When Sr7Ta4V2O21 in P1, no. 1 is calculated with r²SCAN, the net magnetization is 0.00 Bohr magnetons per atom.

We ran r2SCAN+rVV10 on (NO2)Cu2F5 in C2/c, no. 15 and found that its net magnetization is 0.00 Bohr magnetons per atom.

When Ag2Bi2O3 in P-1, no. 2 is calculated with r2SCAN+rVV10, the net magnetization is 0.00 Bohr magnetons per atom.

We ran r²SCAN on Cu5RuO4 in Pmmm, no. 47 (remark: the magnetic order is undecided) and found that its net magnetization is 0.00 Bohr magnetons per atom.

We ran r²SCAN on LiBa2Sr2AlMo2O12 in I4_1/amd, no. 141 and found that its net magnetization is 0.00 Bohr magnetons per atom.

We ran r²SCAN on Zr3C in P-3m1, no. 164 and found that its net magnetization is 0.00 Bohr magnetons per atom.

We ran r²SCAN on K2ZnSi in Cmcm and found that its net magnetization is 0.00 Bohr magnetons per atom.

We ran r²SCAN on Ta2NbN5 in Cmcm, no. 63 and found that its net magnetization is 0.00 Bohr magnetons per atom.

When ScInN2 in P4/mmm, no. 123 is calculated with r²SCAN, the net magnetization is 0.00 Bohr magnetons per atom.

When IrPtSnSiSb in Pnma is calculated with r2SCAN+rVV10, the net magnetization is 0.00 Bohr magnetons per atom.

When Na2CdSiO4 in Pc, no. 7 is calculated with r²SCAN, the net magnetization is 0.00 Bohr magnetons per atom.

We ran r²SCAN on Ni7Fe10O24 in C2/m, no. 12 and found that its net magnetization is 0.00 Bohr magnetons per atom.

We ran r2SCAN+rVV10 on CoRu2S6 in Pbca, no. 61 (remark: the magnetic order is undecided) and found that its net magnetization is 0.11 Bohr magnetons per atom.

We ran r²SCAN on KOsBeH7 in C222_1, no. 20 and found that its net magnetization is 0.00 Bohr magnetons per atom.

We ran r²SCAN on FeZnGaGe in P2_1/c, no. 14 (remark: the magnetic order is undecided) and found that its net magnetization is 0.00 Bohr magnetons per atom.

We ran r2SCAN+rVV10 on CrCl2 (chromium(II) chloride) in I4_1/a, no. 88 and found that its net magnetization is 0.00 Bohr magnetons per atom.

When Sr3ScAs3 in Pnma, no. 62 is calculated with r²SCAN, the net magnetization is 0.00 Bohr magnetons per atom.

When NaBrO3 (sodium bromate) in R3c, no. 161 is calculated with r²SCAN, the net magnetization is 0.00 Bohr magnetons per atom.

We ran r2SCAN+U on Fe4O5 in C2, no. 5 and found that its net magnetization is 0.00 Bohr magnetons per atom.

When V8WGe in I4_1/a, no. 88 is calculated with r²SCAN, the net magnetization is 0.00 Bohr magnetons per atom.

When NdMnGe in P4/nmm is calculated with r²SCAN (remark: 4f moments left out), the net magnetization is 0.00 Bohr magnetons per atom.

When SrCu2RhN3 in P-1, no. 2 is calculated with r²SCAN, the net magnetization is 0.00 Bohr magnetons per atom.

When BrF in Cmc21 is calculated with r2SCAN+rVV10, the net magnetization is 0.00 Bohr magnetons per atom.

We ran r2SCAN+rVV10 on CoRhZrTe6 in P-31c, no. 163 and found that its net magnetization is 0.00 Bohr magnetons per atom.